Computed values

rhombohedral MoS₂, interstitial Ni (Niᵢ); DD-RSH-CAM (remark: a lower state may be missing; less sure for a partly filled d or f shell; a charge may not be stable; this method missed its lab check); trap level E_t − E_v (2+/+) 0.89 eV; trap depth E_c − E_t (2+/+) 0.49 eV; trap level E_t − E_v (+/0) 1.08 eV; trap depth E_c − E_t (+/0) 0.30 eV
alpha-quartz SiO₂, Fe-on-Si substitution (FeSi), in its lowest form at each charge; HSEsol (remark: not checked against measurements); trap level E_t − E_v (0/-) 2.39 eV; pressure coefficient of ε(0/-1) − E_V 49 meV/GPa; d[E_C − ε(0/-1)]/dP 55 meV/GPa